ordered PbSnSeTe0.5S0.5 (Pmm2, no. 25) by vdW-DF2 (remark: doubtful: the cell and its end members may not have kept one structure) → PbSnSeTe–PbSnSeS mixing energy (Pmm2 endmembers as reference) 15.20 meV per atom